Crystal, Symmetry, Case, Method, Remark, Result
fluorite-type PtAl2, Fm-3m, -2.4% uniaxial strain along [111], rVV10+SOC, -, lowest q = 0 optical phonon frequency ν_opt (minus sign if imaginary) 226.5 cm-1
In3Ga2Sb5, I-4m2, -, WC, doubtful: it includes the strain energy of another functional's geometry, ΔE_f -0.08 eV atom⁻¹